Computed values

Compound	Space group	Functional	Result
C16H18S2	P-1	r²SCAN+SOC	hole-band spin splitting 0.00 meV; valence-band spin-splitting strength α$_{v}$ 0.00 eV Å; spin splitting of the conduction band 0.00 meV; conduction-band spin-splitting coefficient α 0.00 eV Å
RbSnSeS$_{2}$	P-1	r²SCAN+SOC	hole-band spin splitting 0.00 meV; valence-band spin-splitting strength α$_{v}$ 0.00 eV Å; spin splitting of the conduction band 0.00 meV; conduction-band spin-splitting coefficient α 0.00 eV Å
Y$_{5}$O$_{4}$(SeO$_{3}$)$_{2}$Cl$_{3}$	C2/m	r²SCAN+SOC	hole-band spin splitting 0.00 meV; valence-band spin-splitting strength α$_{v}$ 0.00 eV Å; spin splitting of the conduction band 0.00 meV; conduction-band spin-splitting coefficient α 0.00 eV Å
CsBiZn$_{2}$Cl$_{8}$	R-3	r²SCAN+SOC	hole-band spin splitting 0.00 meV; valence-band spin-splitting strength α$_{v}$ 0.00 eV Å; spin splitting of the conduction band 0.00 meV; conduction-band spin-splitting coefficient α 0.00 eV Å
CsAlSnF6	Cm	r²SCAN+SOC	hole-band spin splitting 7 meV; spin splitting of the conduction band 0.00 meV
NaCuZrSe$_{3}$	Pnma	r²SCAN+SOC	hole-band spin splitting 0.00 meV; valence-band spin-splitting strength α$_{v}$ 0.00 eV Å; spin splitting of the conduction band 0.00 meV; conduction-band spin-splitting coefficient α 0.00 eV Å
SbF$_{3}$ (antimony(III) fluoride)	Pnma	r²SCAN+SOC	hole-band spin splitting 0.00 meV; valence-band spin-splitting strength α$_{v}$ 0.00 eV Å; spin splitting of the conduction band 0.00 meV; conduction-band spin-splitting coefficient α 0.00 eV Å
Fr3IBr2	P-3m1	r²SCAN+SOC	hole-band spin splitting 0.00 meV; valence-band spin-splitting strength α$_{v}$ 0.00 eV Å; spin splitting of the conduction band 0.00 meV; conduction-band spin-splitting coefficient α 0.00 eV Å
Sn$_{2}$Nb$_{2}$O$_{7}$ pyrochlore	-	r²SCAN+SOC	hole-band spin splitting 0.00 meV; valence-band spin-splitting strength α$_{v}$ 0.00 eV Å; spin splitting of the conduction band 0.00 meV; conduction-band spin-splitting coefficient α 0.00 eV Å
PbAsF5	P1	r²SCAN+SOC	hole-band spin splitting 20 meV; spin splitting of the conduction band 240 meV
YAlSe$_{3}$	Pm	r²SCAN+SOC	hole-band spin splitting 40 meV; spin splitting of the conduction band 0.00 meV; conduction-band spin-splitting coefficient α 0.06 eV Å
CaAu$_{2}$SiTe$_{4}$	I222	r²SCAN+SOC	hole-band spin splitting 57 meV; valence-band spin-splitting strength α$_{v}$ 0.42 eV Å; spin splitting of the conduction band 0.00 meV; conduction-band spin-splitting coefficient α 0.06 eV Å